Computed values

Calculations on the reaction OH(surface) + 1/2 Br2(g) → Br(surface) + 1/2 O2(g) + 1/2 H2(g) on OH-terminated β-Ga<sub>2</sub>O<sub>3</sub>(010) (5.8 terminal and 5.8 bridging groups per nm²) after exchange of 2.9 OH groups per nm² for bromine (1.37 nm² cell) with r²SCAN+rVV10 (remark: not checked against measurements) yield an average ΔE of reaction over the coverage range from zero to the present coverage of 1.28 eV.

With RPBE//r²SCAN+rVV10, we obtain for the reaction H(surface) + HF(g) → F(surface) + H2(g) on H-terminated Si(110) (one H per top Si atom) with 4.8 H per nm² replaced by F (1.25 nm² cell) (remark: r2SCAN+rVV10 missed its lab check on metals) an average ΔE of reaction over the coverage range from zero to the present coverage of -0.82 eV and an avg. reaction energy, initial coverage 2.4 nm⁻², final coverage as stated of -0.81 eV.

With r²SCAN+rVV10, we obtain for the reaction HCl(g) → HCl(surface, split or whole) on rearranged NH<sub>2</sub>- and NH-terminated amorphous Si<sub>3</sub>N<sub>4</sub> surface at an adsorbed HCl coverage of 1.7 nm⁻² (1.16 nm² cell) (remark: not checked against measurements; a rebuilt layer, which a real surface needn't reach; its edge-sharing tetrahedra may be unusually reactive; one patch of a glass that a learned potential made) an average ΔE of reaction over the coverage range from zero to the present coverage of -1.89 eV and an avg. reaction energy, initial coverage 0.9 nm⁻², final coverage as stated of -1.51 eV.

With r²SCAN+rVV10, we obtain for the reaction OH(surface) + 1/2 F2(g) → F(surface) + 1/2 O2(g) + 1/2 H2(g) on OH-covered m-HfO<sub>2</sub>(001) with 7.6 nm⁻² bridge-bonded OH, after one-for-one F-for-OH exchange of 3.8 OH nm⁻² (1.05 nm² cell) (remark: not checked against measurements) an average ΔE of reaction over the coverage range from zero to the present coverage of -0.78 eV.